Formula & System & Theory & Remark & Bader charge of the adsorbed In atom [e] & Bader charge of the adsorbed Cl atom [e] \\
\hline
adsorbate-free GaP(110) & reaction InCl(g) → InCl* (adsorption of a growth species), 1.25 nm² supercell & r2SCAN+rVV10 & charges from the smooth valence density & 0.81 & -0.60 \\